First-principles data

Task: estimate the HISS result for a missing O atom near the SiO₂-on-Si₃N₄ interface (2-coordinated site (all Si) in amorphous SiO₂, 4.1 Å away from interface 2) (remark: one site in one model; includes a wider rearrangement of the stack; not converged with the cell's size; the same calculation in HSE06 missed its lab check).
Answer: transition level above valence band of amorphous Si3N4 (-1/-2) 2.94 eV